DFT results

## hexagonal Hf3Pd intermetallic (P6_3/mmc), at 5 GPa
GGA-PBEsol results
density of states within about 0.2 eV of the Fermi energy: 1.059 states/eV per atom

## orthorhombic tantalum vanadium oxide Ta3VO10 (Pmm2)
PET-OMat-S (machine-learned potential) results
remark: without LO-TO splitting
ω_max(Γ): 883 1/cm

## monoclinic NiCuAl2 intermetallic (P2/m), -0.5% biaxial strain in the (001) plane
WC results
density of states within about 0.2 eV of the Fermi energy: 0.357 states/eV per atom
⟨v_F⟩: 6.755 10⁵ m/s

## monoclinic Si8C7Ge (Pm), +0.5% biaxial strain in the (001) plane
GGA-PBE results
maximum first-shell bond length around germanium: 2.260 Å
lattice strain perpendicular to the (001) planes: -0.149 %

## monoclinic W2Sn2S5Se3 (Cm)
rev-vdW-DF2 results
remark: doubtful: the average over energy may be far from the value at the Fermi level itself, and can even change the other way
density of states within about 0.4 eV of the Fermi energy: 0.367 states/eV per atom

## orthorhombic ScMnCo intermetallic (Imma)
r²SCAN results
remark: not the ground state
computed electronic band gap: 0.00 eV

## trigonal yttrium scandium aluminum nitride YScAlN3 (P3m1)
r²SCAN results
average electron effective mass: 0.31 m0

## monoclinic PtCu3Al6 intermetallic (Pm), +1% uniaxial strain along [001]
GGA-PBEsol results
computed electronic band gap: 0.00 eV

## tetragonal indium gallium arsenide In2GaAs3 (I-4m2), -0.8% biaxial strain in the (001) plane
PET-OMat-S (machine-learned potential) results
lowest q = 0 optical phonon frequency ν_opt (minus sign if imaginary): 49.48 1/cm

## tetragonal HfSi5N8 (I-4), +1.6% uniaxial strain along [001], other dimensions held
GGA-PBEsol results
average nearest-neighbor distance: 1.766 Å
shortest bond length from N to its first coordination sphere: 1.718 Å
maximum first-shell bond length around nitrogen: 1.819 Å

## rhombohedral manganese iron oxide MnFeO3 (R3c)
HSE results
remark: not the ground state
computed electronic band gap: 0.00 eV

## SnSi5Ge5C (Pm), -2% uniaxial strain along [100]
GGA-PBEsol results
mean atomic volume: 20.0 Å3/atom